First-principles data

Calculations on TiNiAl2 (space group Fm-3m) with r2SCAN meta-GGA (remark: doubtful) yield a lowest optical phonon frequency at Γ (imaginary shown as negative) of 170.5 cm^-1.